We ran one-shot HSE06 on r2SCAN+rVV10 orbitals and geometries on a slab model of the tetragonal Hf₀.₅Zr₀.₅O₂ (101) surface (P42/nmc, free-standing, 6 cation layers) (indexed on a 3.6 × 3.6 × 5.2 Å cell, Hf and Zr in alternate planes, with 2 H2O taken up on each face, doped with 1 Ti for Hf per 45 Å² cell, dopants in the outermost cation layer at the face with the higher vacuum level before doping) (remark: not checked against measurements) and found that its solution energy relative to rutile TiO₂ and monoclinic HfO₂ is -0.016 eV per Ti. When an As dangling bond (backed by two Ga and one As) with added F near the interface of Al2O3 on As-terminated GaAs(001) (depth 1.2 Å in GaAs from interface 2, between its lower As-terminated (001) face and Al₂O₃) is calculated with HISS (remark: one site in one model; the site was built around H, so may be tight; a lower structure may be missing; the passivant doesn't stay bonded at the defect; the defect moves or rebonds away from this site; its depth differs with its charge; not checked against measurements), the energy of reaction for passivation, with the atomic chemical potential fixed by F₂ molecules and E_F at the centre of the GaAs band gap (negative if energy is released) is -3.68 eV and the reaction energy of passivation by HF with 1/2 H₂ released (negative if exothermic), E_F at mid-gap of GaAs is -0.64 eV. We ran ωB97M-V/SMD//B3LYP-D4 on the Si(OSiH₃)(SiH₃)₂-H + H₂SO₅ reaction in water oxidizing the Si-H bond (cluster model of silicon's native oxide) (one-step oxidation mechanism, with 3 additional explicit waters, etchant as a preformed complex at 1 M) (remark: this method missed its lab check) and found that its complexation free energy at 25 °C (reactant complex minus separated reactants) is 29.0 kJ mol⁻¹, its ΔG‡ (separated-reactant reference), Si-O and H-O formation with Si-H and O-O rupture and H transfer, 25 °C is 134.1 kJ mol⁻¹ and its ΔG_PC relative to isolated reactants (T = 25 °C) is -421.1 kJ mol⁻¹. When an O atom (bonded to 1 Ga and 2 Zn; 3.16 Å from the defect) at an O vacancy with one H 2.1 Å away (charge -1; as H on metal; the missing O was bonded to 1 Ga and 3 Zn; the metals nearest to the vacant site are Ga at 1.5 Å, Zn at 1.7 Å, Zn at 1.8 Å, Zn at 2.0 Å and Zn at 3.3 Å) in amorphous 1:1:2 indium-gallium-zinc oxide is calculated with HSE06 on r2SCAN geometries (remark: such values missed their lab check; a learned potential made the glass; it may ionize in a larger cell; metals trap two of the electrons, and in HSE06 such forms are almost never as stable as charge +1), the ¹⁷O C_Q is 5.77 MHz. We ran r2SCAN+rVV10 on the reaction OH* → O* + H* (ligand's decomposition on a metal; following H2O → OH* + H) on bare Ta(110) (1.23 nm² cell) and found that its Bader charge on the reacting O atom in the transition state is -1.21 e and its Bader charge on the reacting H atom in the transition state is 0.20 e. When the reaction I(g) → I(surface) on initially bare Si(100), with buckled dimers (p(2×2)), after adsorbing 8.5 I per nm² (1.18 nm² cell) is calculated with r2SCAN+rVV10 (remark: this method missed its lab check on metals; a rebuilt layer, which a real surface needn't reach), the coverage-averaged reaction energy, 0 → this coverage is -2.51 eV. We ran rev-vdW-DF2//r2SCAN+rVV10 on the removal of one surface atom as NO(g) on initially bare ZrN(100), after adsorbing 9.5 O per nm² (0.84 nm² cell) (remark: not checked against measurements; a rebuilt layer, which a real surface needn't reach; an upper bound; the slab may be too thin) and found that its energy of removal at the most favourable site found, using surface ligands where any are needed is 8.11 eV. When the conversion of aqueous [Bi(H₃SiO₄)(H₂O)₇]²⁺ to [Bi(H₃SiO₄)₂(H₂O)₃]⁺ with uptake of one H₃SiO₄⁻ and loss of 4 H₂O (ligand, in any protonation state: silicate) is calculated with LC-ωPBE-D3(BJ)/SMD//B3LYP-D4 with no outer waters (remark: the same calculation in ωB97M-V/SMD missed its lab check; the method's mean absolute error on like measurements is 10.4 log units), the lg K for complex formation at 25 °C is 20.7. When the band of the O-H stretch of weakly hydrogen-bonded OH bonded to Si (4 modes per cell) at the reacting site before the step O-MoOCl3* + H → O-MoOCl2* + HCl (earlier: MoOCl4 binds at O-H and loses Cl as HCl) on α-cristobalite SiO2(101) with 4.9 single silanols per nm² (1.6 nm² cell) is calculated with DFT (PBEsol) (remark: not checked against measurements; rough, from few k-points), the I_IR per cell (in-plane, x + y) is 1100 km/mol. We ran CCSD(T)//ωB97X-D3(BJ) on the protonolysis reaction Sn(CH₃O)₃(CH₃)(g) + CH₃OH(g) → Sn(CH₃O)₄(g) + CH₄(g) and found that its enthalpy change of the reaction at 298 K is -25.6 kJ mol⁻¹. When an In atom (bonded to 6 O; 3.41 Å from the defect) at an O vacancy holding one H (charge -1; as H on metal; the missing O was bonded to 2 In and 1 Ga; nearest metals Ga at 1.5 Å, In at 2.0 Å, In at 2.6 Å, In at 3.2 Å and Ga at 3.2 Å) in amorphous In-Ga oxide (In:Ga = 2:1) is calculated with HSE06 on r2SCAN geometries (remark: such values missed their lab check, which had only other elements; a learned potential made the glass; it may ionize in a larger cell; metals trap two of the electrons, and in HSE06 such forms are almost never as stable as charge +1; the sign means little, as η is near 1), the ¹¹⁵In C_Q is -198 MHz. We ran optB86b-vdW on r2SCAN geometries on Zr on Hf's site in HfB2 (space group P6/mmm) (remark: not checked against measurements; may not be converged with the cell's size) and found that its heat of solution of zirconium (references: bulk Zr and bulk Hf) is -0.03 eV. When a C atom (bonded to H, 2 C and Ru; one of 3 alike) of intact adsorbed (benzene)(1,3-cyclohexadiene)ruthenium on adsorbate-free Mo(110) (surface coverage 0.89 nm⁻²) is calculated with r2SCAN+rVV10 (remark: partly dissociated, with a bond stretched by over 18%), the bonded C–H distance is 1.09 Å, the shortest C–C bond length is 1.39 Å, the max. C-C bond distance is 1.51 Å, the bonded C–Ru distance is 2.33 Å and the z coordinate relative to the highest non-hydrogen atom of the slab without adsorbate is 4.2 Å. When Taᵢ in α-Al₂O₃ (total spin moment of 2 μB in the -1 charge state and 1 μB in the -2 charge state, with a metastable structure in the -1 charge state) is calculated with r2SCAN meta-GGA (remark: one charge is never the lowest (negative U); such values missed their lab check), the structural relaxation energy of the q = -1 state from the atomic positions of the q = -2 state is 1.17 eV, the Huang–Rhys factor S for relaxation in charge state -1 from the geometry of charge state -2 is 22, the effective phonon frequency ħΩ for charge state -1 in the -1/-2 configuration coordinate diagram is 43 meV, the structural relaxation energy of the q = -2 state from the atomic positions of the q = -1 state is 1.15 eV, the Huang–Rhys factor S for relaxation in charge state -2 from the geometry of charge state -1 is 22 and the effective phonon frequency ħΩ for charge state -2 in the -1/-2 configuration coordinate diagram is 42 meV. We ran r2SCAN+rVV10//rev-vdW-DF2 on Si₃H₈ adsorbed on the Ni/Si-terminated (111) surface of NiSi precovered with 1.9 Me-amd per nm² (1.54 nm² cell, Me-amd: N,N'-dimethylacetamidinate) (remark: the search may have missed a lower arrangement of the layer; a rough estimate, and no saddle) and found that its energy barrier for the molecule to penetrate the adlayer, relative to the gas phase is 0.37 eV. We ran PBE0-D3(BJ)/SMD//B3LYP-D4 on Mo–O bond cleavage in MoO₂(OH)-OMoO₂OH (MoO₃ cluster model) by HO₂⁻ in aqueous solution with the anion's O–O bond left intact (pathway with the entering group first bound to the metal, at 1 M etchant with 3 more explicit waters) (remark: this method missed its lab check; includes the metal's uptake of water; the metal may hold too few waters; forms with a further bridge, which can be much lower, were left out) and found that its complexation free energy at 25 °C (reactant complex minus separated reactants) is -101.4 kJ mol⁻¹, its free energy of intermediate 1 (bond not yet cleaved, new ligand other than water bound to the metal) at 25 °C with respect to the separated reactants is -76.0 kJ mol⁻¹, its G(TS2) − G(separated reactants) for H transfer at 25 °C is -73.5 kJ mol⁻¹, its ΔG(IM2) relative to isolated reactants (bond unbroken, new metal-bound group other than H₂O, T = 25 °C) is -117.6 kJ mol⁻¹ and its relative Gibbs energy of TS3 (Mo-O scission, 25 °C, separated reactants = 0) is -46.9 kJ mol⁻¹.